First-principles data

surface decomposition of SiBr3I* to SiBr3* + I* on the Si termination of Mo5Si3(110); RPBE//rev-vdW-DF2 (remark: not checked against measurements); reaction energy (each species adsorbed separately) -1.07 eV
Sb-site-doped InSb (F-43m) with 2.3×10²⁰ S atoms per cm³ (1.56% of that sublattice), periodic array of neutral dopants, at the undoped r2SCAN+rVV10 lattice, no spin-orbit coupling; r2SCAN (remark: the same calculation in HSE06 missed its lab check; the band is ill-defined at some k-points; the Fermi level is uncertain; the sampled k-points may miss some valleys); Fermi level above the valence band edge 0.927 eV; rise of the absorption edge 0.867 eV
the aqueous cleavage of the Ti-N bond of TiF3-NHTi(OH)3 (a cluster model of the oxidised surface of a nitride of Ti) by OH⁻, 3 further explicit waters, etchant at 1 mol/L, hydrolysis; LC-ωPBE-D3(BJ)/SMD//B3LYP-D4 (remark: this method missed its lab check; includes the metal's uptake of water; the metal may hold too few waters; forms with a further bridge, which can be much lower, were left out); Gibbs energy of the reactant complex relative to the separated reactants (25 °C) -138.5 kJ/mol; Gibbs energy of the product complex relative to the separated reactants (25 °C) -187.8 kJ/mol
amorphous InGaZnO_x (In/Ga/Zn molar ratio 3/1/2), O atom (bonded to 2 In, 1 Ga and 1 Zn; 3.68 Å from the defect) at interstitial H (charge +1; as a hydroxyl; nearest metals Zn at 2.3 Å, Zn at 2.5 Å, Zn at 2.8 Å, Ga at 3.1 Å and Zn at 3.1 Å); LAK on r2SCAN geometries (remark: such values missed their lab check; a learned potential made the glass); quadrupole coupling C_Q of ¹⁷O -2.62 MHz
amorphous In-Zn mixed oxide with a molar In-to-Zn ratio of 1:2, O atom (bonded to 2 In and 2 Zn; 3.37 Å from the defect) at interstitial H (charge +1; as a hydroxyl; nearest metals Zn at 2.3 Å, In at 2.7 Å, Zn at 2.8 Å, In at 2.9 Å and Zn at 3.0 Å); r2SCAN (remark: not checked against measurements; a learned potential made the glass; includes a lasting rearrangement of the glass; without the cell's charged background, about 0.2 eV higher per unit of positive charge; with the core hole its sign may differ); initial-state O 1s binding-energy shift (relative to its element's mean in the defect-free film) 0.07 eV; initial-state O 1s binding-energy shift (relative to the same atom without the defect) -0.23 eV
amorphous InGaZnO_x (In/Ga/Zn molar ratio 2/3/1), O atom (neighbours Ga at 1.82 Å (which has 4 O), Ga at 1.93 Å (5 O), In at 2.19 Å (5 O), Zn at 2.31 Å (5 O); 2.58 Å from the defect) at an O vacancy (charge +2; the missing O was bonded to 2 In, 1 Ga and 1 Zn; nearest metals In at 2.3 Å, Zn at 2.3 Å, In at 2.9 Å, Ga at 2.9 Å and Ga at 3.4 Å), 1 eV broadening, energy scale calibrated to ZnO's measured peak; LAK with a full core hole on r2SCAN geometries (remark: such values missed their lab check; a learned potential made the glass); onset of the O K-edge absorption (where the cross-section reaches 0.25 Mb) 532.24 eV; centroid of the O K-edge absorption (over 528 to 548 eV) 538.98 eV; peak energy of the O K-edge absorption (1st of 2 peaks) 534.9 eV; peak energy of the O K-edge absorption (2nd of 2 peaks) 538.5 eV
bare Au(111) surface, ordered monolayer of the phosphonic acid C12H11O3P (R-PO(OH)2 → RPO3H* + ½ H2, R = biphenyl-4-yl), 3.92 molecules per nm², 2 per cell; BEEF-vdW on rev-vdW-DF2 geometries (remark: not checked against measurements; without the herringbone reconstruction); reaction energy per molecule (from the uncoated surface and the gas, negative if favourable) -0.44 eV; work function of the uncoated surface 5.39 eV
amorphous Al2O3 with 7.2 OH per nm², Si atom (in SiH3; bonded to 3 H, and to O of the surface) of the adsorbed product of the step O-H* + SiH3(NiPr2) → O-SiH3* + HNiPr2, coverage 0.90 per nm²; PBEsol ΔSCF on r2SCAN+rVV10 geometries (remark: not checked against measurements; one small patch, and a learned potential made the glass; the surface is metastable, as it has a lower form; the product may have lower forms); core-level Si 2p3/2 binding-energy shift (relative to Si bonded to 3 H and N in gaseous SiH3(NiPr2)) -0.43 eV